Simulation summary

According to r2SCAN+rVV10, the band of the O-H stretch of hydrogen-bonded OH bonded to Si (one mode per cell) at the reacting site before the step O-MoOCl3* + H2O → O-MoOCl2(OH)* + HCl (earlier: MoOCl4 binds at O-H and loses Cl as HCl) on α-cristobalite SiO2(101) with 4.9 single silanols per nm² (1.6 nm² cell) has a mean bond distance of the stretching bonds of 0.967 Å, a Cartesian interatomic force constant along the bond of 46.2 eV/Å² and a length of the H···Cl hydrogen bond of 2.28 Å.
According to rev-vdW-DF2, the band of the symmetric C-H stretch of CH3 bonded to three Ru (one mode per cell) at the reacting site after the step InMe3 → InMe2* + Me* on clean Ru(0001) surface (1.0 nm² cell) (remark: the product may have lower forms) has a mean bond distance of the stretching bonds of 1.126 Å.
At the r2SCAN+rVV10 level, the band of the Mo-O stretch of O bonded to Hf and Mo (mixed with the wag of NH2 bonded to two Hf; one mode per cell) at the reacting site after the step N-H* + MoO2Cl2 → N-MoO2Cl* + HCl on aminated m-HfO$_2$(001) (bridging NH$_2$: 3.8 nm⁻², bridging OH: 3.8 nm⁻²) (1.1 nm² cell) (remark: the product may have lower forms) shows a mean bond distance of the stretching bonds of 1.792 Å, a Cartesian interatomic force constant along the bond of 27.1 eV/Å² and a relative weight of the specified vibration in the band of 53 %.
At the rev-vdW-DF2 level, the band of the symmetric B-H stretch of BH2 bonded to two Si (one mode per cell) at the reacting site after the step BH3(g) → BH2* + H* (at neighbouring atoms of two dimers in one row (bare Si and bare Si)) on otherwise hydrogen-saturated 2×1 silicon (001) surface (2.4 nm² cell) (remark: the product may have lower forms) shows a mean bond distance of the stretching bonds of 1.205 Å.